Simulation summary

crystal, space group, case, functional, remark, result
the reaction Co(EtCp)2* + H* → Co(EtCp)* + EtCpH* on Co/Si-terminated CoSi2(110), -, EtCpH: 1-ethylcyclopentadiene, harmonic transition-state theory on optB88-vdW//rev-vdW-DF2, the same calculation in rev-vdW-DF2 missed its lab check on barriers; DFT didn't follow the whole path, "log10 of the forward rate constant in s⁻¹ (200 °C, per site at unit coverages) -4.1; log10 of the forward rate constant in s⁻¹ (300 °C, per site at unit coverages) -1.1; log10 of the forward rate constant in s⁻¹ (400 °C, per site at unit coverages) 0.9; log10 of the backward rate constant in s⁻¹ (300 °C, per site at unit coverages) -14.2"
reaction Al(CH3CH(CH2)CH3)(iPr-amd)* → Al(CH3CH(CH2)CH3)* + iPr-amd* on Al/Cu-terminated θ-CuAl2(101), -, "iPr-amd: N,N'-diisopropylacetamidinate", RPBE//rev-vdW-DF2, this method puts whole depositions too far uphill, reaction energy (each species adsorbed separately) 0.20 eV
"V_C near the interface of Al2O3 on the 4H polytype of SiC, (0001) face", -, "within the 4H-SiC layer, 1.4 Å from its Si-polar (0001) face adjoining Al2O3 at interface 1, site bonded to 4 Si", hybrid DFT (HSE06), one site in one model; the defect moves or rebonds away from this site, "net spin moment (charge state +3) 1 μB; shortest distance across the vacancy, Si-Si (charge state +3) 3.14 Å; largest Hirshfeld spin of one atom, on Si (charge state +3) 0.52 μB"
AlH2 on Al-terminated D0₂₃-ZrAl3(110), -, -, rev-vdW-DF2, this method missed its lab check, formation energy (against Al(s) and H2(g)) -0.35 eV
bare (111)-oriented platinum surface, -, "ordered monolayer of the sulfonic acid C12H26O3S (R-SO3H → RSO3* + ½ H2, R = dodecyl)", rev-vdW-DF2, "this kind of calculation missed its lab check; at one density or more, includes a rearrangement of the surface", "packing density with the lowest energy per molecule (out of 3.75, 4.28 and 5) 3.75 molecules/nm²"
elemental silicon (Si), -, "(Zn_Si + Cu_i) complex, spin-polarized, total moment 1 μB at charge state 0 and 0 μB at charge state -1", HISS, such values missed their lab check, emission width at 0 K (electron capture at charge 0) 0.14 eV; emission width at 0 K (hole capture at charge -1) 0.12 eV
amorphous InZnO_x (In/Zn = 2/1), -, "O atom (bonded to 2 In and 2 Zn; 3.63 Å from the defect) at interstitial H (charge +1; as a hydroxyl; nearest metals Zn at 2.4 Å, In at 2.6 Å, In at 2.8 Å, In at 2.9 Å and In at 3.0 Å)", LAK on r2SCAN geometries, such values missed their lab check; a learned potential made the glass; the structure isn't a minimum in HSE06, quadrupole coupling C_Q of ¹⁷O 1.83 MHz
rutile TiO2, P42/mnm, "Ir on Ti's site, net spin 0 μB at charge -1 and 1 μB at charge -2", DD-r2SCAN + one-dimensional multiphonon theory with HSE06 coupling, "depends on the cell's size; from an extrapolated curve; such values missed their lab check badly, and real capture can be far faster", direct multiphonon capture cross-section at 300 K (electron capture at charge -1) 1e-15 cm²
amorphous In-Ga-Zn-O (In:Ga:Zn = 10:1:1), -, "O atom (bonded to 3 In and 1 Zn; 2.92 Å from the defect) at an O vacancy holding one H (charge -1; as H on metal; the missing O was bonded to 3 In and 1 Zn; nearest metals In at 2.1 Å, In at 2.1 Å, Zn at 2.2 Å, In at 2.6 Å and Zn at 3.7 Å)", DFT (r2SCAN), "not checked against measurements; a learned potential made the glass; it may ionize in a larger cell; metals trap two of the electrons, and in HSE06 such forms are almost never as stable as charge +1; without the cell's charged background, about 0.2 eV higher per unit of positive charge; with the core hole its sign may differ", initial-state O 1s binding-energy shift (relative to its element's mean in the defect-free film) 0.15 eV; initial-state O 1s binding-energy shift (relative to the same atom without the defect) -0.05 eV
amorphous Ta2O5 surface with OH at an areal density of 4.7 nm⁻², -, "Hf atom (bonded to 4 Cl, and to 2 O of the surface) of intact adsorbed HfCl4, 0.79 nm⁻² coverage", PBEsol ΔSCF on r2SCAN+rVV10 geometries, "not checked against measurements; one small patch, and a learned potential made the glass; the surface is metastable, as it has a lower form; less sure for a transition metal in a compound", core-level Hf 4f7/2 binding-energy shift (relative to Hf bonded to 4 Cl in gaseous HfCl4) -2.54 eV
amorphous InGaO_x (In/Ga = 1/2), -, "O atom (bonded to 1 In and 2 Ga; 2.81 Å from the defect) at interstitial H (charge -1; as a hydroxyl; nearest metals Ga at 2.4 Å, In at 2.6 Å, Ga at 2.7 Å, Ga at 2.8 Å and Ga at 3.1 Å)", LAK on r2SCAN geometries, "such values missed their lab check; a learned potential made the glass; metals trap two of the electrons, and in HSE06 such forms are almost never as stable as charge +1; includes a lasting rearrangement of the glass", quadrupole coupling C_Q of ¹⁷O 4.36 MHz
gaseous As(CF3)3, -, name: tris(trifluoromethyl)arsine, binary-encounter-Bethe (BEB) theory on G0W0 levels//ωB97X-D3(BJ), this method missed its lab check, peak total electron-impact ionization cross section 17.6 Å²
cleavage of the Zr–O bond of the zirconium silicate cluster model ZrF3-OSi(OH)3 by OH⁻ in water, -, "1 M etchant, +3 explicit H2O, hydrolytic cleavage", ωB97M-V/C-PCM//B3LYP-D4, "this method missed its lab check; the change with temperature is unreliable; the metal has fewer neighbors than in many solids, so may react far more easily than its film; the metal may hold too few waters; ωB97M-V's barriers on metals are below measured ones; forms with a further bridge, which can be much lower, were left out", "log10 of the Eyring rate per bond in s⁻¹ (80 °C, 1 mol/L of etchant) 3.6"
all-amorphous Al2O3-on-In3GaZn2O8 stack, -, Al atom (bonded to 5 O at 1.82 to 2.06 Å; 2.3 Å from the defect's centre; 5.5 Å into the amorphous Al2O3 from the other interface) at an O vacancy (charge +2; 4.2 Å into the amorphous Al2O3 from the interface) in a stack, r2SCAN ΔSCF on HSE06 geometries, atoms' shifts narrowly missed their lab check; one small model of the interface; includes a wider rearrangement of the stack; an unsure alignment; the frozen core made Al's shifts 12% off in test molecules, core-level Al 2p binding-energy shift (relative to the same atom without the defect) 0.70 eV
bare (111)-oriented aluminum surface, -, "C atom (in C6H14N; bonded to 3 H and C; one of 4 alike) of the adsorbed product of the step SiH3(NiPr2) → SiH3* + NiPr2*, 0.91 nm⁻² coverage", RPBE ΔSCF on r2SCAN+rVV10 geometries, "its lab check passed, but had no case like this; the product may have lower forms", "core-level C 1s binding energy (from the Fermi level, calibrated to one measured line) 284.65 eV"
gaseous Co(CO)(NO)(NCMe)⁻, -, "doublet, rearranged, anion of: (acetonitrile)(carbonyl)(nitrosyl)cobalt", ωB97X-D3(BJ), -, shortest Co-C distance 1.735 Å; shortest Co-N distance 1.861 Å